At the DFT-HSE06 level, Cu substituting for Zr (CuZr) in monoclinic zirconia in P2_1/c, #14 (charge 0, spin 1/2, about C1 symmetry, nucleus: Zr with 7 O at 2.05 to 2.28 Å, 2.11 Å from the atom with the most spin) (remark: not checked against measurements) shows a CQ(⁹¹Zr) of -20.2 MHz and a η of 0.52. At the DD-PBE0 on HSE06 geometries level, a Zr vacancy (VZr) in zircon-type ZrSiO4 (charge -3, spin 1/2, about Cs symmetry, nucleus: Zr with 8 O at 2.10 to 2.31 Å, 4.22 Å from the atom with the most spin) (remark: this charge is never the stable one; the state is in doubt) shows a CQ(⁹¹Zr) of -27.1 MHz and a local spin population from Voronoi analysis of 0.000 electrons. According to DD-PBE0 on HSE06 geometries, Zr substituting for Si (ZrSi) in beta-silicon nitride (charge -1, spin 1/2, about Cs symmetry, nucleus: Zr with 5 N at 2.02 to 2.70 Å, part of the defect and with the most spin) (remark: not checked against measurements) has a CQ(⁹¹Zr) of -42.3 MHz. According to r²SCAN on HSE06 geometries, Zr on Si's site next to interstitial O in α-quartz SiO2 in P3221 (charge +2, spin 1, about C1 symmetry, nucleus: Zr with 5 O at 1.89 to 2.36 Å, part of the defect, 3.45 Å from the atom with the most spin) (remark: the sign means little, as η is near 1) has a CQ(⁹¹Zr) of 30.9 MHz. At the PBEsol on HSE06 geometries level, a Hf vacancy (VHf) in HZO in Pc, #7 (polar orthorhombic phase, Hf and Zr in alternate (001) planes, charge -3, spin 1/2, about C1 symmetry, nucleus: Zr with 7 O at 2.00 to 2.31 Å, 2.14 Å from the atom with the most spin) (remark: this charge is never the stable one) shows a CQ(⁹¹Zr) of 21.0 MHz and a local spin population from Voronoi analysis of -0.009 electrons. At the r²SCAN on HSE06 geometries level, Zr on Hf's site in monoclinic HfO2 in P21/c (charge -1, spin 1/2, about C1 symmetry, nucleus: Zr with 7 O at 2.11 to 2.30 Å, part of the defect and with the most spin) (remark: not checked against measurements) shows a CQ(⁹¹Zr) of -22.9 MHz.